{"compound": "Ba₂Hf₃O₈", "space_group": "C2/m", "method": "r2SCAN meta-GGA", "1D u_rms(Ba) at 0 K [Å]": 0.036, "1D u_rms(Hf) at 0 K [Å]": 0.029, "1D u_rms(O) at 0 K [Å]": 0.056}